CuInCl4 (I-4)
functional: PBEsol
G<sub>VRH</sub>: 4.58 GPa
E<sub>VRH</sub>: 11.01 GPa
single-crystal elastic constant C11: 8.50 GPa
single-crystal elastic constant C12: 2.16 GPa